Compound; Space group; Case; Functional; Remark; Result
ordered Mg0.5Zn0.5O; P3m1, #156; +3% biaxial strain in the (0001) plane, other dimensions held; PBE; -; "average nearest-neighbor distance ⟨d_NN⟩ 2.035 angstrom; smallest first-neighbour distance of oxygen 2.033 angstrom; largest O–ligand distance in the first coordination shell 2.052 angstrom"
ordered Sc0.5Al0.5N; R-3m, #166; +0.5% biaxial strain in the (10-10) plane; PBE; doubtful: it includes the strain energy of another functional's geometry; strain energy per atom -2.144 meV per atom
Co7Ge4; P-6m2, #187; +1% biaxial strain in the (0001) plane; SevenNet-0 (machine-learned potential); -; atomic volume 12.5 Å3/atom
BAl2AsSb2; P3m1, #156; -; PBE; -; E_form 0.04 eV atom⁻¹